DFT results

| formula | symmetry | expt. | method | energy of formation [eV per atom] |
|---|---|---|---|---|
| triclinic CuMoF<sub>6</sub> | P-1 | - | r²SCAN+U | -2.40 |
| tetragonal RaGa<sub>2</sub>Te<sub>4</sub> | I422 | - | r²SCAN+rVV10 | -0.90 |
| tetragonal RbZn<sub>4</sub>As<sub>3</sub> | P4/mmm | - | HSE | -0.39 |
| monoclinic InSn<sub>2</sub>Cl<sub>5</sub> | C2/m | - | r²SCAN+rVV10 | -1.11 |
| RbBaAs | P63/mmc | - | r²SCAN+rVV10 | -0.99 |
| monoclinic nitryl chloride (NO<sub>2</sub>Cl) | P2<sub>1</sub> | - | r²SCAN+rVV10 | -0.20 |
| NeCaF2 | Fm-3m | - | r²SCAN | -2.99 |
| ZnInGa3 | I4mm | - | r²SCAN | 0.05 |
| orthorhombic ditechnetium heptoxide (Tc<sub>2</sub>O<sub>7</sub>) | Pbca | formation enthalpy = -266 kcal/mol (298 K) | r²SCAN+rVV10 | -1.39 |
| Sc(SO4)Cl | Pnma | - | r²SCAN+rVV10 | -2.32 |
| trigonal HfZrAsBr<sub>2</sub> | P3m1 | - | r²SCAN+rVV10 | -1.30 |
| tetragonal RbAu<sub>5</sub>P<sub>2</sub> | I4/mmm | - | r²SCAN | -0.24 |